DFT results

Within HSE06@PBE, ordered In0.5Ga0.25Al0.25N (space group Cm) is found to have a computed energy gap of 1.77 eV.